Computed values

rhombohedral BaLaAlRuO6 (space group No. 146)
functional: the learned potential PET-MAD, at its own relaxed structure and not DFT's
volume after relaxation with a machine learning potential: 11.87 Å³/atom
formation energy from a machine learning potential at its own optimized geometries: -2.720 eV/atom
MLIP energy above competing phases (MLIP-relaxed structures): 109 meV per atom

rhombohedral AgPdCrF6 (space group No. 146)
functional: the learned potential PET-OMATPES, at its own relaxed structure and not DFT's
volume after relaxation with a machine learning potential: 13.87 Å³/atom
formation energy from a machine learning potential at its own optimized geometries: -2.094 eV/atom
MLIP energy above competing phases (MLIP-relaxed structures): 36 meV per atom

orthorhombic BaMnRuO6 (space group No. 74)
functional: the learned potential PET-OMATPES, at its own relaxed structure and not DFT's
volume after relaxation with a machine learning potential: 13.19 Å³/atom
formation energy from a machine learning potential at its own optimized geometries: -1.800 eV/atom
MLIP energy above competing phases (MLIP-relaxed structures): 79 meV per atom

monoclinic KAg4F4 (space group No. 11)
functional: the learned potential PET-MAD, at its own relaxed structure and not DFT's
volume after relaxation with a machine learning potential: 17.14 Å³/atom
formation energy from a machine learning potential at its own optimized geometries: -1.458 eV/atom
MLIP energy above competing phases (MLIP-relaxed structures): 4 meV per atom

hexagonal Ni3Be3Si2B (space group No. 189)
functional: the learned potential PET-OMATPES, at its own relaxed structure and not DFT's
volume after relaxation with a machine learning potential: 9.48 Å³/atom
formation energy from a machine learning potential at its own optimized geometries: -0.227 eV/atom
MLIP energy above competing phases (MLIP-relaxed structures): 160 meV per atom

tetragonal NbV4C4 (space group No. 87)
functional: the learned potential PET-OMATPES, at its own relaxed structure and not DFT's
volume after relaxation with a machine learning potential: 10.43 Å³/atom
formation energy from a machine learning potential at its own optimized geometries: -0.563 eV/atom
MLIP energy above competing phases (MLIP-relaxed structures): 50 meV per atom

tetragonal TlLa2NiO5 (space group No. 127)
functional: the learned potential PET-OMATPES, at its own relaxed structure and not DFT's
volume after relaxation with a machine learning potential: 15.01 Å³/atom
formation energy from a machine learning potential at its own optimized geometries: -2.411 eV/atom
MLIP energy above competing phases (MLIP-relaxed structures): 115 meV per atom

triclinic Sc16Ge7Si6 (space group No. 1)
functional: the learned potential PET-MAD, at its own relaxed structure and not DFT's
volume after relaxation with a machine learning potential: 19.83 Å³/atom
formation energy from a machine learning potential at its own optimized geometries: -0.795 eV/atom
MLIP energy above competing phases (MLIP-relaxed structures): 122 meV per atom

ZrBeZn (space group Immm)
functional: the learned potential PET-MAD, at its own relaxed structure and not DFT's
volume after relaxation with a machine learning potential: 15.27 Å³/atom
formation energy from a machine learning potential at its own optimized geometries: -0.287 eV/atom
MLIP energy above competing phases (MLIP-relaxed structures): 25 meV per atom

tetragonal Li2CdO2 (space group No. 139)
functional: the learned potential PET-MAD, at its own relaxed structure and not DFT's
volume after relaxation with a machine learning potential: 13.84 Å³/atom
formation energy from a machine learning potential at its own optimized geometries: -1.573 eV/atom
MLIP energy above competing phases (MLIP-relaxed structures): 135 meV per atom

monoclinic AgSe2O5 (space group No. 15)
functional: the learned potential PET-MAD, at its own relaxed structure and not DFT's
volume after relaxation with a machine learning potential: 15.68 Å³/atom
formation energy from a machine learning potential at its own optimized geometries: -0.607 eV/atom
MLIP energy above competing phases (MLIP-relaxed structures): 23 meV per atom

W2Tc2CH (space group Cmcm)
functional: the learned potential PET-MAD, at its own relaxed structure and not DFT's
volume after relaxation with a machine learning potential: 11.62 Å³/atom
formation energy from a machine learning potential at its own optimized geometries: 0.073 eV/atom
MLIP energy above competing phases (MLIP-relaxed structures): 176 meV per atom